gas-phase reaction TiFCl3 → TiFCl2 + Cl by r²SCAN-D4//PBE0-D3(BJ) => bond-breaking enthalpy at 298 K 409.8 kJ mol⁻¹
interstitial Mo in organosilicate glass (SiCOH) with a CH3/Si ratio of 2/3, charge state +1, averaged over cells by r2SCAN (remark: the glass is a bond-switching model) => Bader charge of molybdenum (Mo) at the beginning of the diffusion hop 1.32 e, total magnetisation at the starting point of the migration path 3.5 μB, Mo nearest-neighbor distance before migration 1.82 Å, strain energy of the amorphous host at the initial state of the hop 4.36 eV
reaction SiI* + H* → HI* + Si* on Si-terminated TiSi(210) (axes b < c < a) by harmonic transition-state theory on RPBE//rev-vdW-DF2 (remark: the saddle is only one stage's, and another may be higher; DFT didn't follow the whole path) => log₁₀(k1/s⁻¹), forward step, per site with θ = 1 for each adsorbed reactant, T = 200 °C -3.7, log₁₀(k1/s⁻¹), forward step, per site with θ = 1 for each adsorbed reactant, T = 300 °C -0.7, log₁₀(k1/s⁻¹), forward step, per site with θ = 1 for each adsorbed reactant, T = 400 °C 1.4, log10 of the reverse reaction rate per site in s⁻¹ at unit coverages and 300 °C 5.3
CoW2B2 (Immm) by HSE06 (remark: not checked against measurements; this method has a lower state, which isn't used) => Fermi surface area (both spin channels included) 29.7 Å⁻², Fermi velocity averaged over the Fermi surface 5.24 ×10⁵ m/s, electronic density of states at the Fermi energy, N(EF) 0.411 states/(eV atom)
gas-phase ion-pair formation e⁻ + Ni(MeCp)(OH) → Ni(OH)⁺ + MeCp⁻ + e⁻ by r²SCAN-D4//ωB97X-D3(BJ) (remark: not checked against measurements) => reaction threshold energy from thermochemistry at 0 K 10.42 eV
wurtzite GaN (P63mc), As on Ga's site, charge +1, spin 1/2, about C3v symmetry, nucleus: Ga with 4 N at 1.93 to 1.99 Å, 5.17 Å from the atom with the most spin, mean of 3 alike by DD-PBE0 on HSE06 geometries (remark: this charge is never the stable one) => CQ(⁶⁹Ga) 19.1 MHz, site spin magnetisation (Voronoi-cell integration) 0.009 electrons
Al2Cu (I4/mcm), F bound to the Cu vacancy, F coordinated by 2 Al by r2SCAN => ħω_min of the three F normal modes (frozen host) 21 meV, F vibrational energy ħω (middle of three modes, frozen host lattice) 25 meV, highest F vibrational frequency ħω in the rigid-lattice approximation 69 meV
Si (Fd-3m) with Te on 1.56% of the Si sites (7.7×10²⁰ cm⁻³), periodic array of neutral dopants, at the undoped r2SCAN lattice, no spin-orbit coupling by TASK on r²SCAN geometries (remark: not checked against measurements) => EV(doped) − EV(undoped) with the host cores aligned -0.094 eV, valence-band-edge spectral weight after doping 98 %, Te character of the VBM 2.8 %, doping-induced conduction band edge shift (aligned at the host cores) -0.221 eV, Bloch character retained by the conduction band edge 74 %, Te character at the bottom of the conduction band 9.7 %
Σ29 (423)[11-2] symmetric tilt grain boundary in diamond-cubic C by r2SCAN => site-to-nucleus distance of the largest interstitial site 1.84 Å
reaction AlCl3(CO)(g) + e⁻ → AlCl3⁺(g) + CO(g) + 2e⁻ by CCSD(T)//ωB97X-D3(BJ) (remark: not checked against measurements) => reaction threshold energy from thermochemistry at 0 K 12.01 eV
wurtzite GaN with 8.33% Zn on the cation sublattice and 8.33% O on the anion sublattice, fully relaxed, single Ga44Zn4N44O4 SQS by r2SCAN (remark: the same calculation in HSE06 missed its lab check) => computed electronic band gap (counting any defect levels) 2.1 eV
gaseous RhF6, name: rhodium hexafluoride by ωB97X-D3(BJ) => Hirshfeld partial charge on rhodium 1.05 e, Hirshfeld partial charge on each fluorine atom -0.17 e, Hirshfeld spin population on the Rh atom 1.76, unpaired spin population on each fluorine from Hirshfeld analysis 0.21
MoI2(a) + H(a) → MoI(a) + HI(a) on Mo3Si(110) (Si-terminated) by r²SCAN+rVV10//rev-vdW-DF2 (remark: the same calculation in rev-vdW-DF2 missed its lab check; probably too high; only an estimate, as no saddle converged) => activation energy relative to the separately adsorbed reactants 1.85 eV
reaction Ti(N(CH3)2)2(NH3)Cl* → Ti(N(CH3)2)2(HCl)(NH2)* on N/Ti-terminated TiN(100) by r²SCAN+rVV10//rev-vdW-DF2 (remark: the same calculation in rev-vdW-DF2 missed its lab check) => intrinsic activation energy of the surface step, from the adsorbed reactant 1.82 eV
surface dissociation step C2H5* + * → C2H4* + H* on Co/Si-terminated CoSi2(110) by harmonic transition-state theory on r²SCAN+rVV10//rev-vdW-DF2 (remark: the same calculation in rev-vdW-DF2 missed its lab check on barriers; the barrier may be too low, as DFT didn't follow the whole path) => log10 kf(200 °C) in s⁻¹ 7.5, log10 kf(300 °C) in s⁻¹ 8.4, log10 kf(400 °C) in s⁻¹ 9.0, log10 of the reverse reaction rate per site in s⁻¹ at unit coverages and 300 °C 6.2
first-formed intermediate in the aqueous reaction of HF2⁻ with the SiGe model cluster Si(GeH3)3-GeH3 that breaks the silicon–germanium bond, 3 further explicit waters, etchant at 1 mol/L, associative path; at this point: adduct by B3LYP-D4/C-PCM => Si–Ge distance to the leaving group 2.397 Å, internuclear separation R(Si–F) of the new bond 1.962 Å, angle between the newly bound group and the leaving group at the reaction center 84 deg
amorphous oxide of In and Zn in the atomic ratio 5:1, O atom (bonded to 4 In; 3.42 Å from the defect) at an O vacancy holding one H (charge -1; as H on metal; the missing O was bonded to 3 In; nearest metals In at 1.9 Å, In at 2.0 Å, In at 2.4 Å, In at 2.7 Å and Zn at 4.0 Å) by HSE06 on r²SCAN geometries (remark: such values missed their lab check; a learned potential made the glass; the structure isn't a minimum in HSE06; it may ionize in a larger cell; metals trap two of the electrons, and in HSE06 such forms are almost never as stable as charge +1) => oxygen-17 quadrupolar coupling C_Q 1.40 MHz
rutile TiO2 with 1 Ge for Ti in 8 formula units, (101) film clamped to the lattice of IrO2, space group P-1 by PBEsol (remark: not checked against measurements) => softest optical mode frequency at Γ (24 atoms per cell, LO-TO splitting not included) 63 cm^-1, ω_max(Γ) (optical modes, 24-atom cell, no LO-TO splitting) 807 cm^-1
bare Ru(0001), Cl atom (bonded to Al) of intact adsorbed AlCl3, coverage 0.99 per nm² by RPBE ΔSCF on r²SCAN+rVV10 geometries (remark: not checked against measurements; at best metastable, as a reacted form is lower) => Cl 2p3/2 binding energy plus the adsorbate-free surface's work function minus the 2p3/2 binding energy of Cl bonded to Al in gaseous AlCl3 -3.20 eV
a-SiO2 (4.1 OH/nm²), reaction O-H* + SiCl4 → O-SiCl3* + HCl, lateral cell area: 1.45 nm² by HSE06-D3(BJ)//r²SCAN+rVV10 (remark: not checked against measurements; one patch of a glass that a learned potential made; the slab has a lower form) => E(adsorbed products) − E(separated reactants) -0.71 eV, overall reaction energy, separated reactants to separated products -0.35 eV, desorption energy of the gaseous by-product 0.35 eV
a-Al2O3 (7.2 OH/nm²), reaction OH* + iPrOH → OiPr* + H2O (iPrOH = isopropanol), supercell area 1.11 nm², p_gas = 10 Pa by transition-state theory on ωB97M-V//r²SCAN+rVV10 (remark: not checked against measurements; one patch of a glass that a learned potential made; the slab has a lower form) => kB T² d ln k_des/dT for the gaseous product at 250 °C 0.44 eV, log10 k_des (k_des in s⁻¹) for the gaseous product at 250 °C 11.8
InGaZnO4 in a low-density amorphous state at 4.75 g/cm³, O atom (bonded to 1 In and 2 Zn at 1.90 to 2.01 Å), non-defective cell, melt-quench realization 2 by HSE06 on r²SCAN geometries (remark: such values missed their lab check; a learned potential made the glass) => oxygen-17 quadrupolar coupling C_Q 4.22 MHz
HF2⁻-induced cleavage in water of the Ge–Si bond in a Ge(OSiH3)3-SiH3 cluster representing SiGe below its native oxide layer, with 3 extra explicit water molecules and 1 M etchant, via an associative route by r²SCAN-D4/SMD//B3LYP-D4 (remark: this method missed its lab check) => Gibbs energy change ΔG for forming the prereaction complex from the separated reactants at 25 °C 24.5 kJ mol⁻¹, ΔG_TS1 vs. isolated reactants (Ge–F bond making plus 2 H transfers, T = 25 °C) 30.4 kJ mol⁻¹, relative Gibbs energy of intermediate 1 (adduct, 25 °C, separated reactants = 0) 13.2 kJ mol⁻¹, free energy of the second transition state (Ge–F bond formation and hydrogen transfer) with respect to the isolated reactants at 25 °C 54.2 kJ mol⁻¹, second-intermediate free energy referenced to the free reactants (adduct, 25 °C) 45.1 kJ mol⁻¹, relative Gibbs energy of TS3 (Ge-Si scission and H transfer, 25 °C, separated reactants = 0) 143.7 kJ mol⁻¹
ZrO2/SiO2 bilayer on Si(001), interface 3, the second interface of SiO2 with ZrO2 by TASK (remark: one small model of the interface; the same calculation in HSE06 missed its lab check) => valence band offset, EV(a-SiO2) − EV(a-ZrO2) -0.55 eV, E_CBM(a-ZrO2) − E_CBM(a-SiO2) -3.27 eV